Crystal; System; Functional; Remark; Zn 2p binding energy relative to the average for zinc in the defect-free film [eV]
amorphous indium gallium zinc oxide with an atomic ratio of In:Ga:Zn = 5:1:3; "Zn atom (with a share of the trapped electrons; neighbours O at 2.00, 2.05 and 2.46 Å; nearest metal Zn at 2.51 Å; 1.84 Å from the defect) at an O vacancy (charge 0; the missing O was bonded to 2 In and 2 Zn; nearest metals Zn at 1.7 Å, Zn at 1.8 Å, In at 2.4 Å, In at 2.7 Å and Zn at 2.7 Å)"; r2SCAN ΔSCF; "not checked against measurements; a learned potential made the glass"; 0.22